Relaxed structures from a DFT study of the Al vacancy at the As core of the 30° Shockley partial in AlAs (F-43m)

They can include metastable forms and reference structures, such as a clean host or a free molecule. Learned potentials proposed many of the starting structures, and made any amorphous part.

The defect in the dipole's cell (Al287As288, charge -1), relaxed in r2SCAN:
575
Lattice="21.4726 -19.6914 0.9582 20.3661 19.6914 -0.876 0 0 16.0645" pbc="T T T"
As 12.511 9.385 -0.376
Al 14.847 10.209 -0.254
Al 28.778 10.291 -0.321
As 17.207 6.125 -0.206
As 24.191 6.144 -0.177
Al 19.534 6.946 -0.175
Al 26.502 6.971 -0.234
As 19.521 9.407 -0.186
As 26.479 9.432 -0.236
Al 21.844 10.234 -0.183
As 14.88 12.677 -0.227
Al 17.214 13.5 -0.151
Al 24.181 13.527 -0.182
Al 24.255 3.684 -0.121
As 21.861 12.694 -0.146
As 17.282 15.962 -0.06
As 24.23 15.986 -0.105
Al 22.062 0.401 0.024
Al 19.616 16.801 -0.037
As 12.828 -0.468 0.071
Al 26.912 -2.864 0.222
Al 12.997 -2.902 0.284
As 29.347 -6.966 0.385
Al 10.729 -6.143 0.418
As 10.712 -3.709 0.384
As 31.696 -3.605 0.371
Al 31.676 -6.093 0.475
As 8.418 -6.953 0.591
Al 6.183 -2.861 0.692
Al 34.05 -2.825 0.829
Al 3.906 0.475 0.935
As 6.166 -0.379 0.975
As 41.277 -0.426 1.075
Al 38.977 0.406 1.136
As 34.211 -0.379 1.23
As 4.217 2.906 1.222
Al 6.585 3.651 1.347
As 6.658 6.12 1.387
Al 34.542 3.753 1.476
As 34.584 6.203 1.508
As 32.234 3.024 1.633
Al 9.01 6.9 1.554
Al 11.35 10.247 1.609
As 11.433 2.796 1.695
As 13.703 6.122 1.712
Al 29.954 7.033 1.652
As 29.938 9.482 1.667
Al 13.746 3.657 1.791
Al 27.722 3.693 1.825
As 20.704 6.131 1.841
As 27.664 6.157 1.766
Al 16.033 6.942 1.79
Al 23.023 6.952 1.831
As 16.026 9.406 1.767
As 22.998 9.411 1.822
Al 18.355 10.225 1.82
Al 25.313 10.236 1.782
As 25.311 12.691 1.816
As 9.427 -0.511 1.862
As 30.082 -0.431 1.918
As 18.444 2.856 1.885
As 25.42 2.863 1.89
Al 20.764 3.672 1.899
As 18.377 12.687 1.857
Al 20.703 13.512 1.872
Al 23.089 16.811 1.93
As 23.255 -0.421 2.032
Al 18.567 0.401 2.03
Al 25.561 0.405 2.001
As 20.762 15.974 1.959
As 16.255 -0.419 2.054
Al 11.641 0.351 2.057
As 18.756 -16.821 2.211
Al 21.069 -15.988 2.178
Al 21.143 -6.148 2.246
As 21.084 -3.692 2.172
Al 16.429 -2.871 2.194
Al 23.4 -2.876 2.179
As 21.143 -13.528 2.251
Al 16.527 -12.689 2.306
Al 23.465 -12.705 2.264
As 16.534 -10.235 2.324
As 23.494 -10.246 2.285
Al 18.847 -9.421 2.282
Al 25.825 -9.44 2.33
As 18.828 -6.965 2.258
As 25.819 -6.978 2.297
Al 14.18 -6.155 2.335
As 14.142 -3.707 2.294
As 28.104 -3.695 2.27
Al 30.426 -2.834 2.306
Al 32.212 0.671 2.303
Al 11.885 -9.396 2.439
As 11.861 -6.938 2.443
Al 28.147 -6.155 2.367
Al 9.543 -2.863 2.387
As 30.501 -10.305 2.469
As 32.845 -6.961 2.514
Al 7.251 -6.166 2.617
Al 35.189 -6.169 2.729
As 7.263 -3.724 2.685
As 35.245 -3.705 2.818
Al 37.6 -2.892 2.914
As 2.867 -0.414 2.974
Al 0.564 0.413 3.036
Al 7.521 0.421 2.957
As 37.817 -0.436 3.122
Al 35.516 0.371 3.219
As 7.798 2.85 3.349
As 35.661 2.855 3.443
Al 33.427 7.015 3.529
Al 10.182 3.586 3.625
As 10.182 6.072 3.604
As 12.518 9.41 3.644
Al 31.14 3.834 3.672
As 31.099 6.27 3.657
Al 12.512 6.931 3.697
Al 28.781 10.264 3.697
As 14.942 2.847 3.834
As 28.886 2.864 3.822
As 17.211 6.128 3.813
As 24.191 6.138 3.836
Al 19.536 6.945 3.844
Al 26.502 6.967 3.78
As 19.518 9.406 3.831
As 26.474 9.424 3.779
Al 14.853 10.228 3.764
Al 21.84 10.227 3.835
As 14.877 12.695 3.792
Al 24.169 13.514 3.841
As 21.943 2.857 3.915
Al 17.268 3.668 3.881
Al 24.251 3.679 3.891
As 21.851 12.688 3.873
Al 17.212 13.507 3.868
As 24.214 15.977 3.925
As 19.779 -0.42 4.031
As 26.69 -0.422 4.042
Al 22.081 0.4 4.023
Al 28.993 0.384 3.961
As 17.27 15.968 3.964
Al 19.604 16.801 3.982
Al 15.071 0.392 4.058
As 22.215 -16.814 4.182
Al 17.597 -15.998 4.232
Al 24.54 -15.976 4.202
As 17.613 -3.697 4.194
As 24.582 -3.7 4.209
Al 19.914 -2.874 4.169
Al 26.903 -2.871 4.245
As 12.748 -0.433 4.158
As 17.669 -13.534 4.298
As 24.626 -13.518 4.277
Al 19.983 -12.708 4.266
Al 26.966 -12.719 4.345
As 20.006 -10.247 4.287
Al 15.376 -9.427 4.341
Al 22.325 -9.428 4.289
As 15.358 -6.978 4.322
As 22.313 -6.969 4.263
Al 17.664 -6.152 4.265
Al 24.638 -6.158 4.29
Al 12.95 -2.882 4.284
As 27.002 -10.252 4.352
As 13.061 -10.231 4.415
As 29.352 -6.959 4.399
As 31.711 -3.595 4.382
Al 29.34 -9.439 4.453
Al 10.695 -6.122 4.468
Al 31.682 -6.087 4.488
As 10.636 -3.647 4.464
As 8.4 -6.978 4.607
Al 6.168 -2.894 4.74
Al 34.09 -2.854 4.832
As 6.351 -0.43 4.939
Al 32.282 0.671 4.892
Al 4.052 0.427 4.99
As 41.223 -0.425 5.102
Al 38.924 0.408 5.169
As 4.25 2.884 5.238
As 34.42 -0.444 5.263
Al 6.6 3.694 5.328
As 6.659 6.154 5.409
Al 34.563 3.759 5.473
As 34.589 6.208 5.519
Al 9.008 6.931 5.577
Al 11.353 10.261 5.628
As 11.392 2.781 5.717
As 32.275 3.005 5.652
As 13.695 6.111 5.732
Al 29.947 7.027 5.685
As 29.936 9.469 5.694
Al 13.736 3.642 5.811
Al 27.711 3.691 5.815
As 27.656 6.152 5.781
Al 16.029 6.937 5.807
Al 23.026 6.948 5.846
As 16.022 9.401 5.783
As 22.995 9.405 5.84
Al 18.352 10.22 5.837
Al 25.31 10.221 5.8
As 25.3 12.675 5.839
As 18.463 2.858 5.903
As 25.409 2.86 5.904
Al 20.778 3.674 5.917
As 20.71 6.132 5.858
As 18.372 12.682 5.872
Al 20.696 13.507 5.89
As 16.332 -0.427 6.032
As 30.276 -0.364 5.961
Al 18.623 0.403 6.026
Al 25.527 0.402 6.029
As 20.748 15.968 5.974
Al 23.067 16.809 5.951
As 23.23 -0.426 6.055
As 18.74 -16.82 6.229
Al 21.057 -15.987 6.197
As 21.086 -3.695 6.19
Al 16.445 -2.882 6.19
Al 23.399 -2.88 6.197
Al 11.651 0.369 6.236
As 21.139 -13.526 6.268
Al 16.533 -12.692 6.319
Al 23.462 -12.698 6.283
As 16.537 -10.24 6.34
As 23.495 -10.239 6.303
Al 18.849 -9.424 6.299
As 18.83 -6.968 6.275
As 25.827 -6.966 6.314
Al 14.191 -6.177 6.331
Al 21.143 -6.151 6.264
As 14.152 -3.724 6.256
As 28.128 -3.673 6.283
Al 30.456 -2.797 6.319
Al 11.897 -9.449 6.435
Al 25.827 -9.43 6.351
As 11.887 -7.008 6.418
Al 28.159 -6.14 6.384
As 30.502 -10.282 6.49
As 32.844 -6.949 6.533
Al 7.245 -6.208 6.643
Al 9.547 -3.007 6.602
As 7.238 -3.765 6.734
Al 35.188 -6.161 6.757
As 35.235 -3.698 6.86
Al 37.588 -2.881 6.943
As 2.847 -0.414 6.96
Al 0.558 0.419 7.027
Al 7.352 0.434 7.036
As 37.771 -0.421 7.179
As 9.534 -0.606 7.258
Al 35.468 0.434 7.306
As 7.775 2.857 7.344
As 35.658 2.895 7.472
Al 33.426 7.003 7.548
As 10.175 6.076 7.62
Al 10.171 3.592 7.659
Al 31.117 3.766 7.666
As 31.107 6.218 7.668
Al 12.509 6.932 7.717
As 12.517 9.41 7.661
Al 28.773 10.247 7.72
As 14.964 2.849 7.844
As 28.85 2.886 7.83
As 17.217 6.136 7.828
Al 26.498 6.953 7.801
As 19.518 9.407 7.848
As 26.468 9.409 7.799
Al 14.854 10.223 7.782
As 14.883 12.688 7.808
Al 29.026 0.435 7.913
As 21.944 2.855 7.939
Al 17.282 3.679 7.893
Al 24.255 3.677 7.912
As 24.186 6.134 7.857
Al 19.541 6.949 7.861
Al 21.839 10.225 7.853
As 21.843 12.683 7.892
Al 17.217 13.505 7.885
Al 24.159 13.503 7.862
As 24.181 15.961 7.943
As 26.725 -0.414 8.03
Al 15.24 0.403 8.049
As 17.282 15.966 7.976
Al 19.616 16.802 8.004
As 12.997 -0.475 8.116
As 19.769 -0.419 8.065
Al 22.073 0.399 8.053
As 22.217 -16.811 8.191
Al 24.548 -15.98 8.205
As 17.611 -3.7 8.205
As 24.589 -3.695 8.225
Al 19.914 -2.874 8.184
Al 17.603 -15.99 8.258
As 17.669 -13.527 8.319
As 24.626 -13.521 8.288
Al 19.984 -12.705 8.285
As 20.007 -10.245 8.306
Al 22.327 -9.425 8.308
As 15.355 -6.986 8.334
As 22.316 -6.966 8.28
Al 17.662 -6.156 8.281
Al 24.642 -6.155 8.309
Al 13.03 -2.938 8.281
Al 26.912 -2.865 8.255
Al 26.964 -12.715 8.368
As 13.053 -10.238 8.442
As 26.999 -10.249 8.375
Al 15.371 -9.436 8.356
As 29.348 -6.958 8.42
As 31.697 -3.602 8.404
Al 29.337 -9.437 8.478
Al 10.756 -6.308 8.476
Al 31.677 -6.088 8.51
As 10.79 -3.9 8.463
As 8.409 -7.004 8.629
Al 6.119 -2.903 8.765
Al 34.052 -2.823 8.862
As 6.151 -0.435 8.968
Al 3.913 0.442 9.022
As 41.272 -0.425 9.12
Al 38.974 0.407 9.174
As 34.211 -0.377 9.26
As 4.229 2.888 9.255
Al 6.593 3.677 9.339
As 6.655 6.138 9.429
Al 34.541 3.752 9.509
As 34.581 6.202 9.544
Al 9.008 6.91 9.605
Al 11.351 10.251 9.649
As 11.436 2.796 9.716
As 32.233 3.024 9.667
As 13.705 6.123 9.746
Al 29.952 7.021 9.691
As 29.939 9.467 9.712
As 9.61 -0.626 9.797
Al 13.756 3.659 9.82
As 27.662 6.151 9.804
Al 16.035 6.944 9.824
As 16.026 9.407 9.802
Al 25.315 10.231 9.816
As 18.452 2.858 9.926
As 25.418 2.861 9.926
Al 20.77 3.676 9.936
Al 27.721 3.688 9.86
As 20.707 6.133 9.877
Al 23.025 6.952 9.866
As 22.999 9.41 9.858
Al 18.355 10.225 9.856
As 18.376 12.687 9.894
As 25.314 12.687 9.852
Al 20.702 13.51 9.914
As 30.08 -0.431 9.951
Al 25.56 0.403 10.035
As 20.758 15.971 10.003
Al 23.083 16.808 9.986
As 16.325 -0.428 10.103
As 23.254 -0.422 10.069
Al 11.813 0.37 10.061
Al 18.616 0.403 10.071
As 18.752 -16.82 10.246
Al 21.066 -15.987 10.213
As 21.085 -3.691 10.207
Al 16.465 -2.883 10.213
Al 23.401 -2.877 10.213
As 21.141 -13.527 10.286
Al 16.525 -12.691 10.339
Al 23.465 -12.706 10.301
As 23.493 -10.246 10.321
Al 18.846 -9.422 10.315
As 18.828 -6.966 10.293
As 25.817 -6.978 10.336
Al 21.143 -6.148 10.28
As 14.188 -3.744 10.278
As 28.102 -3.694 10.305
Al 30.424 -2.834 10.34
Al 32.211 0.671 10.335
As 16.533 -10.237 10.36
Al 25.824 -9.441 10.376
Al 14.202 -6.191 10.353
Al 28.146 -6.154 10.404
Al 9.604 -3.031 10.407
As 30.501 -10.296 10.511
Al 11.902 -9.455 10.482
As 11.899 -7.017 10.498
As 32.844 -6.958 10.55
Al 7.258 -6.183 10.654
As 7.277 -3.735 10.723
Al 35.188 -6.167 10.765
As 35.243 -3.704 10.852
Al 37.597 -2.891 10.95
Al 7.525 0.39 10.853
As 2.852 -0.42 11.041
Al 0.556 0.416 11.085
As 37.811 -0.435 11.156
Al 35.512 0.372 11.253
As 7.819 2.807 11.323
As 35.659 2.856 11.478
As 10.183 6.029 11.637
Al 33.43 7.008 11.574
Al 10.196 3.526 11.694
Al 31.14 3.832 11.708
As 31.1 6.266 11.696
Al 12.504 6.907 11.738
As 12.514 9.391 11.679
Al 28.784 10.278 11.738
As 17.207 6.123 11.847
Al 26.504 6.974 11.816
As 26.48 9.434 11.815
Al 14.846 10.217 11.801
As 14.873 12.686 11.827
As 14.929 2.832 11.867
As 28.886 2.863 11.857
Al 17.257 3.664 11.918
Al 24.254 3.684 11.927
As 24.194 6.144 11.872
Al 19.534 6.946 11.88
As 19.523 9.407 11.866
Al 21.847 10.234 11.872
As 21.868 12.696 11.909
Al 17.207 13.502 11.904
Al 24.19 13.529 11.882
Al 28.992 0.384 11.996
As 21.946 2.86 11.952
As 17.265 15.964 11.999
As 24.256 15.991 11.961
Al 19.598 16.799 12.02
As 12.811 -0.476 12.147
As 19.787 -0.418 12.086
As 26.689 -0.422 12.078
Al 15.103 0.382 12.08
Al 22.086 0.403 12.067
As 22.217 -16.813 12.214
Al 24.547 -15.984 12.226
As 17.613 -3.697 12.236
As 24.579 -3.699 12.245
Al 13 -2.92 12.248
Al 19.915 -2.873 12.207
Al 17.595 -15.996 12.267
As 17.666 -13.531 12.334
As 24.627 -13.526 12.311
Al 19.98 -12.706 12.299
As 20.002 -10.245 12.323
Al 22.322 -9.426 12.323
As 22.31 -6.967 12.298
Al 17.665 -6.151 12.302
Al 24.635 -6.157 12.327
Al 26.901 -2.87 12.28
Al 26.971 -12.742 12.398
As 27.003 -10.269 12.398
Al 15.376 -9.425 12.38
As 15.36 -6.975 12.365
As 29.35 -6.962 12.436
As 31.709 -3.597 12.416
As 13.067 -10.24 12.474
Al 29.337 -9.443 12.495
Al 10.721 -6.151 12.492
Al 31.679 -6.089 12.524
As 10.706 -3.697 12.468
As 8.415 -6.96 12.649
Al 6.219 -2.857 12.797
Al 34.087 -2.856 12.866
Al 32.281 0.67 12.925
As 6.455 -0.393 12.972
Al 4.111 0.418 13.018
As 41.208 -0.427 13.139
Al 38.913 0.409 13.205
As 34.417 -0.446 13.297
As 4.249 2.871 13.266
Al 6.614 3.588 13.341
As 6.675 6.073 13.449
Al 34.564 3.759 13.511
As 34.591 6.207 13.562
Al 9.012 6.895 13.607
As 11.304 2.521 13.749
As 32.276 3.003 13.687
Al 29.949 7.037 13.72
As 29.94 9.482 13.73
Al 11.348 10.245 13.661
Al 13.641 3.522 13.843
Al 27.713 3.696 13.849
As 13.658 6.027 13.762
As 27.66 6.159 13.816
Al 15.995 6.896 13.839
As 16.008 9.371 13.814
Al 25.343 10.279 13.833
As 18.457 2.86 13.937
As 25.412 2.864 13.938
Al 20.775 3.681 13.95
As 20.717 6.142 13.891
Al 23.037 6.97 13.88
As 23.024 9.435 13.872
Al 18.341 10.206 13.869
As 18.371 12.672 13.904
As 25.378 12.753 13.869
Al 20.698 13.504 13.921
As 30.276 -0.365 13.993
As 20.758 15.966 14.004
Al 23.083 16.806 13.978
As 16.303 -0.425 14.088
As 23.231 -0.424 14.096
Al 11.346 -0.102 14.139
Al 18.6 0.404 14.071
Al 25.528 0.405 14.066
Al 21.058 -15.986 14.227
As 21.08 -3.692 14.23
Al 16.427 -2.88 14.228
Al 23.395 -2.877 14.233
As 18.74 -16.819 14.262
As 21.136 -13.525 14.3
Al 23.459 -12.698 14.311
As 23.493 -10.239 14.333
Al 18.847 -9.419 14.335
As 18.825 -6.963 14.316
As 25.826 -6.969 14.348
Al 21.14 -6.149 14.299
As 14.132 -3.7 14.302
As 28.127 -3.673 14.317
Al 16.531 -12.685 14.356
As 16.535 -10.232 14.382
Al 25.827 -9.434 14.385
Al 14.189 -6.149 14.369
Al 28.156 -6.141 14.417
Al 30.454 -2.797 14.352
As 30.5 -10.309 14.522
Al 11.895 -9.421 14.483
As 11.885 -6.976 14.476
Al 9.816 -2.474 14.471
As 32.84 -6.962 14.566
Al 7.33 -6.045 14.676
As 7.468 -3.55 14.747
Al 35.182 -6.169 14.789
As 35.23 -3.704 14.893
Al 37.582 -2.885 14.975
As 2.857 -0.416 14.962
Al 0.564 0.421 15.044
As 37.765 -0.425 15.213
As 7.791 0.223 15.269
Al 35.465 0.432 15.34
As 7.777 2.771 15.415
As 35.66 2.892 15.506
As 10.17 6.015 15.641
Al 33.424 7.018 15.586
Al 10.194 3.511 15.679
Al 31.119 3.77 15.698
As 31.11 6.222 15.699
Al 12.498 6.899 15.739
Al 29.029 0.437 15.946
As 14.931 2.834 15.873
As 28.853 2.889 15.862
Al 17.255 3.666 15.92
As 21.944 2.859 15.969
As 19.754 -0.416 16.104
As 26.728 -0.412 16.063
Al 15.101 0.384 16.066
As 22.222 -16.81 16.22
Al 24.55 -15.973 16.228
Al 19.898 -2.872 16.222
Al 17.603 -15.99 16.29
As 24.626 -13.517 16.314
Al 19.984 -12.705 16.317
As 20.008 -10.244 16.338
Al 22.326 -9.425 16.339
As 22.316 -6.966 16.312
Al 24.641 -6.153 16.339
Al 17.652 -6.145 16.32
As 17.591 -3.689 16.251
As 24.589 -3.694 16.257
As 17.67 -13.527 16.351
Al 26.972 -12.74 16.388
As 27.003 -10.268 16.4
Al 15.366 -9.415 16.394
As 15.342 -6.962 16.38
As 13.05 -10.218 16.485
Al 29.337 -9.446 16.503
